First-principles data

SnSb2Te4 (R-3m), temperature: 600, bands: hse06, doping: 19 / Boltzmann transport at a constant relaxation time (r²SCAN's bands fitted to HSE06's, with spin-orbit coupling) / Seebeck coefficient with 10¹⁹ holes per cm³ at 600 K from the bands alone 314 μV/K / conductivity mass with 10¹⁹ holes per cm³ at 600 K 0.18 mₑ / complexity factor with 10¹⁹ holes per cm³ at 600 K 7.5 / peak power factor with holes at 600 K for 10 fs 52.4 μW/(cm K²) / peak power factor with holes at 600 K for 10 fs along the best axis 56.1 μW/(cm K²) / ratio of the best axis's peak power factor with holes at 600 K to the worst axis's at that doping 1.2
Bi₂Te₃ (Fddd, orthorhombic), temperature: 600, bands: hse06, doping: 19 / Boltzmann transport at a constant relaxation time (r²SCAN's bands fitted to HSE06's, without spin-orbit coupling) / Seebeck coefficient with 10¹⁹ holes per cm³ at 600 K from the bands alone 414 μV/K / conductivity mass with 10¹⁹ holes per cm³ at 600 K 1.03 mₑ / complexity factor with 10¹⁹ holes per cm³ at 600 K 1.4 / peak power factor with holes at 600 K for 10 fs 29.0 μW/(cm K²) / peak power factor with holes at 600 K for 10 fs along the best axis 35.6 μW/(cm K²) / ratio of the best axis's peak power factor with holes at 600 K to the worst axis's at that doping 1.5
CaPbSnTe3 (I4mm), temperature: 600, bands: hse06, doping: 19 / Boltzmann transport at a constant relaxation time (r²SCAN's bands fitted to HSE06's, with spin-orbit coupling) / Seebeck coefficient with 10¹⁹ holes per cm³ at 600 K from the bands alone 345 μV/K / conductivity mass with 10¹⁹ holes per cm³ at 600 K 0.20 mₑ / complexity factor with 10¹⁹ holes per cm³ at 600 K 6.9 / peak power factor with holes at 600 K for 10 fs 34.7 μW/(cm K²) / peak power factor with holes at 600 K for 10 fs along the best axis 45.3 μW/(cm K²) / ratio of the best axis's peak power factor with holes at 600 K to the worst axis's at that doping 3.2